Simulation summary

formula  case  method  remark  result
amorphous ternary oxide containing gallium and zinc in a mole ratio of 1 to 2  O atom (neighbours Ga at 1.88 Å (which has 4 O), Zn at 1.97 Å (4 O), Zn at 2.02 Å (4 O), Zn at 2.42 Å (5 O)), defect-free, quenched sample 7, 1 eV broadening, energy scale calibrated to ZnO's measured peak  r²SCAN with a full core hole  not checked against measurements; a learned potential made the glass  oxygen K-edge photoabsorption cross section at peak 1 of 4 1.03 Mb; O K-edge XAS peak cross-section (peak 2 of 4) 0.83 Mb; O K-edge XANES peak cross-section (peak 3 of 4) 0.67 Mb; maximum cross-section of the 4th of 4 peaks in the O K-edge absorption spectrum 0.45 Mb
a-InGaZnO (In:Ga:Zn = 1:4:1)  O atom (neighbours Ga at 1.87 Å (which has 4 O), Ga at 2.04 Å (6 O), In at 2.08 Å (5 O)), defect-free, quenched sample 2, 1 eV broadening, energy scale calibrated to ZnO's measured peak  r²SCAN with half a core hole  not checked against measurements; a learned potential made the glass  oxygen K-edge photoabsorption cross section at peak 1 of 3 1.38 Mb; O K-edge XAS peak cross-section (peak 2 of 3) 0.84 Mb; O K-edge XANES peak cross-section (peak 3 of 3) 0.53 Mb
amorphous ternary oxide containing indium and zinc in a mole ratio of 2 to 1  O atom (neighbours Zn at 1.97 Å (which has 4 O), In at 2.15 Å (4 O), In at 2.22 Å (6 O), In at 2.34 Å (6 O); 2.69 Å from the defect) at an O vacancy (charge +2; the missing O was bonded to 3 In; nearest metals In at 2.0 Å, In at 2.5 Å, In at 3.4 Å, In at 3.5 Å and In at 3.7 Å), 1 eV broadening, energy scale calibrated to ZnO's measured peak  LAK with a full core hole on r²SCAN geometries  not checked against measurements; a learned potential made the glass  oxygen K-edge photoabsorption cross section at peak 1 of 3 1.02 Mb; O K-edge XAS peak cross-section (peak 2 of 3) 0.71 Mb; O K-edge XANES peak cross-section (peak 3 of 3) 0.52 Mb
InGaZnO$_{4}$ quenched into the amorphous state at 270 K ps⁻¹  O atom (neighbours Zn at 1.96 Å (which has 4 O), Zn at 2.02 Å (4 O), Zn at 2.06 Å (4 O), In at 2.22 Å (5 O)), defect-free, quenched sample 6, 1 eV broadening, energy scale calibrated to ZnO's measured peak  r²SCAN with a full core hole  not checked against measurements; a learned potential made the glass  oxygen K-edge photoabsorption cross section at peak 1 of 3 1.23 Mb; O K-edge XAS peak cross-section (peak 2 of 3) 0.64 Mb; O K-edge XANES peak cross-section (peak 3 of 3) 0.43 Mb
amorphous In-Zn oxide (In:Zn = 5:1)  O atom (neighbours In at 2.05 Å (which has 5 O), In at 2.08 Å (5 O), In at 2.09 Å (5 O)), defect-free, quenched sample 4, 1 eV broadening, energy scale calibrated to ZnO's measured peak  r²SCAN with a full core hole  not checked against measurements; a learned potential made the glass  oxygen K-edge photoabsorption cross section at peak 1 of 2 0.91 Mb; O K-edge XAS peak cross-section (peak 2 of 2) 0.91 Mb